When the close-packed B-type step (triangular microfacet) on the (111) surface of cubic Pt (Fm-3m) (single-layer height, without reconstruction) is calculated with PBEsol (remark: not checked against measurements; fitted to a few narrow terraces), the inverse-square step repulsion constant A (A/w² contribution to the step energy per length at separation w) is 1751 meV Å.
We ran r²SCAN+rVV10 on rescaled PBEsol geometries on the non-close-packed step running along [11-2] on the (111) surface of CoSi₂ (Fm-3m fluorite type, unreconstructed surface, step height of one layer) (remark: not checked against measurements; not resolved from the numerical error) and found that its inverse-square step repulsion constant A (A/w² contribution to the step energy per length at separation w) is 485 meV Å.